DFT results

LaIrPdAs2 [P4/nmm], Pb substituting for As (5-fold site), 1 in 16 / PET-OMAD-S (machine-learned potential) / substitution energy: 0.98 eV
orthorhombic Al3 Ni1 [Pmmm], Zn substitutional on Al (next to 10 Al and 2 Ni), 1 in 24 / GGA-PBEsol / substitution energy: -0.02 eV
monoclinic O6 Sr2 Te1 Zn1 [C2/m], N substitutional on O (5-fold site), 1 in 24 / r²SCAN+D3(BJ)-ATM / substitution energy: 5.09 eV
CaCu2O3 [Pmmn], In substituting for Ca, 1 in 8 / PET-OMAD-S (machine-learned potential) / substitution energy: 3.19 eV
pyrite-type MgO2, Li substitutional on Mg, 1 in 16 / HSE (remark: doubtful: it includes the strain energy of another functional's geometry) / substitution energy: 4.13 eV
Ca3NiGa3 [P-1], Pd substituting for Ni, 1 in 4 / r²SCAN / substitution energy: -1.00 eV
rhombohedral At2 F1 La1 [R3m], S substitutional on At (site 1 of 2), 1 in 14 / r²SCAN+D3(BJ) / substitution energy: 1.44 eV
trigonal Te6 Ti2 Zr1 [P-31m], In substitutional on Ti, 1 in 6 / LDA (remark: doubtful: it includes the strain energy of another functional's geometry) / substitution energy: 2.28 eV
cubic Fe1 Zn4 Zr1 [F-43m], Cr substitutional on Fe, 1 in 4 / HSE (remark: doubtful: it includes the strain energy of another functional's geometry) / substitution energy: -6.30 eV
Ti3C2Si MAX phase, Na substitutional on Si, 1 in 8 / r²SCAN / substitution energy: 2.83 eV
NiCu2Al [P4/mmm], Hg substituting for Al, 1 in 8 / PET-OMat-S (machine-learned potential) / substitution energy: 1.85 eV
MAX-phase Ta2GaC, Ag substitutional on Ga, 1 in 8 / HSE / substitution energy: 1.25 eV